{"formula": "6H-SiC", "xc": "DFT-r2SCAN", "directional harmonic mean hole mass ⟨1/mh*⟩⁻¹ [m_0]": 0.601, "measured": "hole mass 1 m_e (6H)"}
{"formula": "HfSnS4", "sg": "Imma", "xc": "DFT-PBEsol", "average volume per atom [A^3/atom]": 23}
{"formula": "TaNbW2S8", "sg": "Pmm2", "case": "+1.5% biaxial strain in the (010) plane", "xc": "GFN1-xTB (tight binding)", "theoretical band gap [eV]": 0.0}
{"formula": "WSeTe", "sg": "P-6m2", "xc": "rev-vdW-DF2", "average volume per atom [A^3/atom]": 23}
{"formula": "VOTe", "sg": "Pmn2_1", "case": "on the lattice of VOSe", "xc": "DFT-PBEsol", "DOS within ~0.2 eV of EF [states/eV per atom]": 0.574, "degree of spin polarisation around EF [%]": 38.63, "largest on-site spin moment [μB]": 1.569}
{"formula": "ordered W0.5Mo0.5N", "sg": "P3m1", "case": "-1% biaxial strain in the (10-10) plane", "xc": "revPBE", "DOS within ~0.2 eV of EF [states/eV per atom]": 0.688, "average vF [10⁵ m/s]": 3.398, "strain-induced change in total energy [meV/atom]": 3.185, "direction-averaged in-plane stress σip (positive for tension) [GPa]": -3.829}
{"formula": "Zr2CN", "sg": "R-3m", "case": "+0.5% biaxial strain in the (0001) plane", "xc": "SevenNet-0 (machine-learned potential)", "strain-induced change in total energy [meV/atom]": 0.786, "direction-averaged in-plane stress σip (positive for tension) [GPa]": 1.965}
{"formula": "Co3NiSi8", "sg": "Pmmm", "case": "+4.5% uniaxial strain along [100]", "xc": "DFT-PBEsol", "DOS within ~0.4 eV of EF [states/eV per atom]": 0.291}
{"formula": "ordered Cu2Sb0.25As0.75", "sg": "Amm2", "case": "+0.5% biaxial strain in the (010) plane", "xc": "DFT-r2SCAN", "theoretical band gap [eV]": 0.0}
{"formula": "Ti2TaNbSi8", "sg": "Cm", "case": "+0.5% uniaxial strain along [001]", "xc": "DFT-PBEsol", "DOS within ~0.4 eV of EF [states/eV per atom]": 0.406, "strain-induced change in total energy [meV/atom]": 0.158, "stress along the uniaxial loading direction (positive for tension) [GPa]": 0.826}
{"formula": "AgO4I", "sg": "I-42m", "xc": "DFT-HSE06", "theoretical band gap [eV]": 1.7, "measured": "AgO4I (I41/a): band gap 1.69 eV (direct)"}
{"formula": "CuAlCr2Se6", "sg": "R3", "xc": "DFT-PBEsol", "ΔHf [eV per atom]": -0.4}